Task: estimate the RPBE//rev-vdW-DF2 result for the reaction HCOOH* → HCO* + OH* on Mo(111) (remark: not checked against measurements).
Answer: reaction energy (each species adsorbed separately) -0.73 eV

Task: estimate the r2SCAN meta-GGA result for an O atom (neighbours Zn at 2.02 Å (which has 4 O), In at 2.10 Å (5 O), In at 2.32 Å (6 O), In at 2.57 Å (7 O); 2.91 Å from the defect) at an O vacancy (charge +1; the missing O was bonded to 2 In and 1 Ga; nearest metals Ga at 1.9 Å, In at 2.2 Å, In at 2.6 Å, In at 3.5 Å and In at 3.7 Å) in amorphous In-Ga-Zn oxide (In:Ga:Zn = 3:1:1) (remark: not checked against measurements; a learned potential made the glass; it may ionize in a larger cell; this form is never the stable one in HSE06).
Answer: isotropic ¹⁷O hyperfine coupling -54.2 MHz, principal ¹⁷O hyperfine value (smallest in size) -47.2 MHz, principal ¹⁷O hyperfine value (middle in size) -48.2 MHz and principal ¹⁷O hyperfine value (largest in size) -67.3 MHz

Task: estimate the r2SCAN-D4//ωB97X-D3(BJ) result for the gas-phase dissociative ionization e⁻ + TiCl(OMe)3 → Ti(OMe)3 + Cl⁺ + 2 e⁻ (remark: not checked against measurements).
Answer: thermochemical threshold energy at 0 K 17.59 eV

Q: What does CCSD(T)//ωB97X-D3(BJ) give for the gas-phase dissociative electron attachment e⁻ + EtNH2 → C2H5⁻ + NH2 (parent molecule: ethylamine) (remark: not checked against measurements)?
A: The thermochemical threshold energy at 0 K is 3.79 eV.

Q: What does ωB97M-V//ωB97X-D3(BJ) give for gaseous GeHMeCl (name: chlorohydrido(methyl)germanium) (remark: not checked against measurements)?
A: The vertical ionization energy is 8.41 eV, the adiabatic ionization energy is 7.37 eV, the vertical electron affinity is 1.31 eV, the adiabatic electron affinity is 2.15 eV and the anion vertical detachment energy is 2.73 eV.

Task: estimate the scalar-relativistic r2SCAN result for an isolated pair of neutral Zn and Ru atoms (lowest electronic state found, spin-unrestricted).
Answer: net number of unpaired spins (0.7 Å apart) 0.00, net number of unpaired spins (0.8 Å apart) 0.00, net number of unpaired spins (0.9 Å apart) 0.00, net number of unpaired spins (1 Å apart) 0.00, net number of unpaired spins (1.1 Å apart) 0.00 and net number of unpaired spins (1.2 Å apart) 0.00

Task: estimate the LAK on r2SCAN geometries result for an O atom (bonded to 4 In; 3.27 Å from the defect) at interstitial H (charge -1; as a hydroxyl; nearest metals In at 2.7 Å, In at 2.8 Å, In at 2.8 Å, In at 2.8 Å and In at 2.9 Å) in a-InZnO (In:Zn = 5:1) (remark: such values missed their lab check; a learned potential made the glass; metals trap two of the electrons, and in HSE06 such forms are almost never as stable as charge +1; includes a lasting rearrangement of the glass).
Answer: quadrupole coupling C_Q of ¹⁷O 1.90 MHz

Q: What does r2SCAN+rVV10 give for the reaction Y* + 3 HCl(g) + PMe3(g) → Y vacancy holding 3 H + YCl3(PMe3)(g) at a top Y atom (originally bonded to 5 O) on bare (111) facet of bixbyite-structured Y₂O₃ (1.94 nm² surface cell) (remark: not checked against measurements)?
A: The overall reaction energy per atom removed is -1.70 eV.

Q: What does r2SCAN ΔSCF on r2SCAN+rVV10 geometries give for a surface O atom (bonded to 2 Zn, and to Al of the adsorbate; 0.1 Å below the adsorbate-free surface's top heavy atom) beside the adsorbed product of the step O-AlMeCl* + H2O → O-AlCl(OH)* + CH4 (earlier: AlMe2Cl monomer binds at O-H and loses Me as CH4) on amorphous InGaZnO₄ surface with OH at an areal density of 6.9 nm⁻² (surface coverage 0.86 nm⁻²) (remark: its lab check passed, but had no case like this; one small patch, and a learned potential made the glass; the surface is metastable, as it has a lower form; the product may have lower forms)?
A: The core-level O 1s binding energy (from the vacuum level of the adsorbate-free surface, calibrated to one measured line) is 535.05 eV, the core-level O 1s binding-energy shift (relative to the substrate's own line) is 0.50 eV, the initial-state part of the O 1s shift (relative to the substrate's own line) is -0.29 eV and the final-state (screening) part of the O 1s shift (relative to the substrate's own line) is 0.79 eV.

Q: What does LAK give for A15 Nb₃Al [Pm-3n] (remark: not checked against measurements; the lattice has imaginary phonons at 295 K in one or more functionals)?
A: The product ρλ of resistivity and mean free path (constant mean free path) is 7.38 ×10⁻¹⁶ Ω m².

Q: What does r2SCAN+rVV10 give for the etch step (*Si)2SiF2 + H2O2(g) → (*Si)SiF2(OH) + *Si(OH) (H2O2 breaking the Si-Si back bond; once the site has reacted with 1 HF) on Si(111) with one H on each top Si atom (1.15 nm² surface cell)?
A: The length of the new Si-O bond in the product (shorter of two) is 1.66 Å and the length of the new Si-O bond in the product (longer of two) is 1.71 Å.

Task: estimate the r2SCAN with half a core hole result for an O atom (neighbours Ga at 1.85 Å (which has 4 O), Ga at 1.85 Å (4 O), Zn at 1.89 Å (3 O); 2.84 Å from the defect) at an O vacancy (charge 0; the missing O was bonded to 2 Ga and 1 Zn; nearest metals Ga at 1.5 Å, Ga at 1.8 Å, Zn at 2.7 Å, Ga at 3.4 Å and Zn at 3.5 Å) in amorphous In-Ga-Zn oxide (In:Ga:Zn = 1:3:2) (1 eV broadening, energy scale calibrated to ZnO's measured peak) (remark: such values missed their lab check; a learned potential made the glass).
Answer: onset of the O K-edge absorption (where the cross-section reaches 0.25 Mb) 533.04 eV, centroid of the O K-edge absorption (over 528 to 548 eV) 539.19 eV, peak energy of the O K-edge absorption (1st of 3 peaks) 535.8 eV, peak energy of the O K-edge absorption (2nd of 3 peaks) 537.6 eV and peak energy of the O K-edge absorption (3rd of 3 peaks) 540.6 eV